Simulation summary

Crystal & Space group & Case & Theory & Remark & Copper interstitial migration energy along the most favorable pathway (HSE06) [eV] \\
\hline
BeScAlO4 & Pnma & ion: Cu, by: interstitial, directions: 1 & a search for hops corrected in HSE06 (with a learned potential, which alone relaxed some or all structures) & - & 1.20 \\
Sn$_{2}$Sc$_{2}$Mg$_{2}$O$_{9}$ & P$\bar{3}$ & - & HSE06 (on a learned potential's structures, which DFT didn't relax again where its forces were small, with any size correction from that potential's own relaxations, and in HSE06's lattice) & - & 1.01 \\
Ti$_{6}$Al$_{6}$Mg$_{11}$O$_{32}$ & C2/m & - & HSE06 (on a learned potential's structures, which DFT didn't relax again where its forces were small, with any size correction from that potential's own relaxations, and in HSE06's lattice) & here with no correction for the supercell's size & 3.19 \\
Hf$_{2}$Ac$_{2}$O$_{7}$ & Fd$\bar{3}$m & ion: Cu, by: interstitial, directions: 1 & HSE06 (on a learned potential's structures, which DFT didn't relax again where its forces were small, with any size correction from that potential's own relaxations, and in HSE06's lattice) & - & 1.62 \\
Sc$_{2}$TeO$_{6}$ & P4$_{2}$/mnm & ion: Cu, by: interstitial, directions: 1 & HSE06 (on a learned potential's structures, which DFT didn't relax again where its forces were small, with any size correction from that potential's own relaxations, and in HSE06's lattice) & - & 1.01 \\
BiLaO$_{3}$ & R3c & - & a search for hops corrected in HSE06 (with a learned potential, which alone relaxed some or all structures) & - & 0.54 \\
Nb$_{4}$Sn$_{3}$O$_{16}$ & C2 & ion: Cu, by: interstitial, directions: 1 & HSE06 (on a learned potential's structures, which DFT didn't relax again where its forces were small, with any size correction from that potential's own relaxations, and in HSE06's lattice) & here with no correction for the supercell's size & 2.57 \\
double perovskite PtNiLa$_{2}$O$_{6}$ & - & - & HSE06 (on a learned potential's structures, which DFT didn't relax again where its forces were small, with any size correction from that potential's own relaxations, and in HSE06's lattice) & - & 0.62 \\
CaC2-type BaO$_{2}$ & - & ion: Cu, by: interstitial, directions: 1 & a search for hops corrected in HSE06 (with a learned potential, which alone relaxed some or all structures) & - & 0.19 \\
bixbyite Al$_{2}$O$_{3}$ & Ia$\bar{3}$ & ion: Cu, by: interstitial, directions: 1 & HSE06 (on a learned potential's structures, which DFT didn't relax again where its forces were small, with any size correction from that potential's own relaxations, and in HSE06's lattice) & - & 1.86 \\
SnAl$_{2}$MgN$_{4}$ & I$\bar{4}$ & ion: Cu, by: interstitial, directions: 1 & a search for hops corrected in HSE06 (with a learned potential, which alone relaxed some or all structures) & - & 1.47 \\
Zr$_{2}$Pm$_{2}$O$_{7}$ & Ama2 & - & a search for hops corrected in HSE06 (with a learned potential, which alone relaxed some or all structures) & here with no correction for the supercell's size & 1.43 \\